First-principles data

1. SrMgAu2Ge2 (P-3m1), (11-20) surface, 8.9 Å film: PBEsol (remark: doubtful) density of states within about 0.2 eV of the Fermi energy 0.476 states/eV per atom
2. intermetallic NiAgIn$_2$(010) surface (Imm2), 10.8 Å thick: mBEEF (remark: doubtful: the cell's symmetry or starting geometry may have kept it from a lower structure) density of states within about 0.2 eV of the Fermi energy 0.427 states/eV per atom